HfTiVN4 [Cmc21] was studied in r2SCAN+SOC, where its DOS near EF (about ±0.4 eV) equals 0.286 states/eV per atom.
Within LDA, BaLi2SiS3Se [P1] is found to have a calculated electronic band gap of 2.42 eV.
Cd3Mg2Se4Te [R3m] was studied in PET-OMAD-S+D3(BJ) (machine-learned potential), where its min. optical phonon freq. at Γ (imag. as negative) equals 19.83 cm⁻¹.
Within rev-vdW-DF2, InCuBi2O2S2 [P-4m2] is found to have a DOS near EF (about ±0.2 eV) of 0.261 states/eV per atom.
SrCaAs4 [C2/m] was studied in PBEsol, where its min. optical phonon freq. at Γ (imag. as negative) equals 55.24 cm⁻¹.
Within HSE06, orthorhombic calcium zirconium oxide [Pnma] (uniaxial [010] strain of +1.6%, laterally clamped) is found to have a calculated lowest direct bandgap of 5.586 eV and an optical transition energy (median) of 9.822 eV.
Within mTASK, C12H4Sb2Se2 [P-1] is found to have a DOS near EF (about ±0.4 eV) of 0.099 states/eV per atom.
EuAgTeF [P4/nmm] was studied in SevenNet-l3i5 (machine-learned potential), where its min. optical phonon freq. at Γ (imag. as negative) equals 43.60 cm⁻¹.